DFT results

Cd$_{2}$OTe (space group P3m1) / DFT-PBE / density 6.059 g/cm³ / mean distance to the nearest neighbour 2.383 Å / lattice constant a 4.065 Å / lattice constant c 7.057 Å / mean distance from the Cd site to its first shell of neighbours 2.339 Å
Nb$_{3}$Rh (space group Pm$\bar{3}$n), +1.6% (001) biaxial strain / LDA (VWN) / density of states within about 0.2 eV of the Fermi level 0.800 states/eV per atom
ordered InGa$_{0.5}$Al$_{0.5}$O$_{3}$ (space group R3), external pressure of 5 GPa / DFT-r2SCAN / volume 10.3 Å³ per atom
ordered Hf$_{1.5}$Zr$_{1.5}$Al$_{3}$C$_{5}$ (space group P$\bar{3}$m1) / DFT-PBEsol / lattice constant a 3.324 Å / lattice constant c 27.39 Å / density 6.914 g/cm³ / mean distance to the nearest neighbour 2.131 Å / shortest distance from Al to its first shell of neighbours 1.919 Å / longest distance from Al to its first shell of neighbours 2.051 Å
ordered Cd$_{0.875}$Zn$_{0.125}$Se (space group P3m1) / PET-OMat-S (machine-learned potential) / formation energy -0.62 eV per atom
InAlS$_{3}$ (space group P6$_{3}$/mmc) / revPBE+D3(BJ) / formation energy -0.90 eV per atom
Lu$_{4}$Co$_{7}$Ge$_{6}$ (space group Im$\bar{3}$m) / DFT-PBE / lattice constant a 8.010 Å
In$_{2}$O$_{3}$ (space group Pnma) / optB88-vdW (remark: doubtful: it includes the strain energy of another functional's geometry) / formation energy -1.60 eV per atom; vs experiment: In2O3 (cubic, Ia-3): formation enthalpy = -925.79 kJ/mol (298.15 K)